compound & symmetry & system & theory & remark & result \\
\hline
iridium monosilicide & Pnma, orthorhombic & Ag impurity, element-rich limits at μ_i = μ_i(pure element) or where a vacancy formation energy reaches zero, other compounds neglected & r2SCAN meta-GGA & this method missed its lab check & equilibrium E_a for Si-vacancy-assisted diffusion from the ground-state site, Ir-rich 3.21 eV; Q (V_Si mechanism, equilibrium, Si-rich, from the most stable site) 7.60 eV \\
hydroxylated monoclinic HfO2(001), with 7.6 bridging OH per nm² & - & surface Hf atom (bonded to 6 O, and to Cl of the adsorbate; 1.1 Å below the adsorbate-free surface's top heavy atom; one of 2 alike) beside intact adsorbed HfCl4, coverage 0.95 per nm² & HSE06 ΔSCF on r2SCAN+rVV10 geometries & its lab check passed, but had no case like this; partly dissociated, with a bond stretched by over 18%; its calibration, in a metal, may not carry over; less sure for a transition metal in a compound & Hf 4f7/2 binding energy (referenced to the vacuum level of the adsorbate-free surface, calibrated to one measured line) 21.34 eV \\
SiH3 adsorbed on a silicon-terminated Mo3Si(110) slab precovered with 5.9 oxygen atoms per nm² & - & 1.35 nm² surface supercell & rev-vdW-DF2 & - & Bader charge on the adsorbate (net) -0.27 e; adsorption-induced work function shift Δφ -0.20 eV; top harmonic vibrational frequency of the adsorbed species 2203 cm-1 \\
anatase titania & I4_1/amd, tetragonal & Al_Ti–Y_Ti pair, charge -1, spin 1/2, about Cs symmetry, nucleus: O with 1 Al at 2.03 Å, 1 Ti at 2.16 Å and 1 Y at 2.34 Å, with the most spin & DD-PBE0 on HSE06 geometries & this charge is never the stable one & a_iso(¹⁷O) -42.7 MHz; electron–nuclear dipolar coupling constant T for ¹⁷O (A∥ = A_iso + 2T) -127 MHz; ¹⁷O quadrupole coupling constant -14.3 MHz; ∫(ρ↑ − ρ↓) dV over the atom's Voronoi cell 0.867 electrons \\
a-GaZnO (Ga:Zn = 1:1) & - & Ga atom (bonded to 4 O at 1.83 to 1.88 Å) (the lower in coupling of 2 such), melt-quench model no. 8, without defects & HSE06 on r2SCAN geometries & such values missed their lab check; a learned potential made the glass & ⁷¹Ga quadrupole coupling C_Q (eQV_zz/h) -8.5 MHz \\
(101)-oriented alpha-cristobalite SiO2 with 4.9 Q3 Si-OH surface sites per nm² & - & band of the O-H stretch of weakly hydrogen-bonded OH bonded to Si (the lower in wavenumber of 2 such; 2 modes per cell) at the reacting site after the step O-H* + RuCpEt(CO)2 → O-Ru(C5H5)(CO)2* + C2H6, 1.6 nm² supercell & rev-vdW-DF2 & not checked against measurements; the product may have lower forms & IR band intensity per simulation cell (electric field along the surface normal) 21 km/mol \\
TiB2 & P6/mmm & AlB2-type structure, in shear on (10-10) along [-12-10], other stresses relaxed & r2SCAN meta-GGA & - & strain normal to the shear plane at 1.4% shear strain 0.0 %; strain normal to the shear plane at 3.5% shear strain 0.1 %; strain normal to the shear plane at 7% shear strain 0.2 %; strain normal to the shear plane at 10.5% shear strain 0.5 %; strain normal to the shear plane at 14% shear strain 0.9 %; strain normal to the shear plane at 17.5% shear strain 1.5 % \\
the aqueous cleavage of the Si-Si bond of SiH-Si at a corner of a ten-atom cage cut from silicon and capped with H, as on a (111) face (a cluster model of silicon) by F⁻ with NH4⁺ & - & 3 further explicit waters, etchant at 1 mol/L, its parts already together, direct path with no adduct & r2SCAN-D4/SMD//B3LYP-D4 & this method missed its lab check; no saddle was found, so a constrained structure stands in for it & ΔG‡ of the first step (concerted Si–F formation and Si–Si cleavage) measured from the separated reactants at 25 °C 120.4 kJ/mol \\